DFT results

Task: estimate the HSE result for RbNa2Sc3Se6 [Cm].
Answer: ΔEf -1.75 eV per atom

Task: estimate the SevenNet-0 (machine-learned potential) result for Pd3Ni3CuAu2In3 [P-1] (remark: doubtful: it relaxed to a cell whose proportions differ from the given one's by over 8%).
Answer: ΔEf -0.22 eV per atom